Task: estimate the rev-vdW-DF2 result for solid Zr(C7H7)2Cl2 (C7H7 has SMILES C=Cc1cc[cH-]c1) (2 formula units per primitive cell of the C2/c molecular crystal).
Answer: mean Zr-Cl bond length 2.458 Å, mean Zr-C bond length 2.527 Å, shortest intermolecular Cl-H contact 2.62 Å, shortest intermolecular H-H contact 2.18 Å and shortest intermolecular C-H contact 2.76 Å

Q: What does rev-vdW-DF2 give for solid Zr(C5H4Me)2Cl2 (molecular crystal, space group Pnma, 4 formula units per primitive cell, hypothetical packing copied from the Hf analogue)?
A: The mean Zr-Cl bond length is 2.462 Å, the mean Zr-C bond length is 2.519 Å, the shortest intermolecular C-H contact is 2.67 Å, the shortest intermolecular Cl-H contact is 2.79 Å, the shortest intermolecular Cl-C contact is 3.54 Å and the shortest intermolecular Zr-Cl contact is 4.13 Å.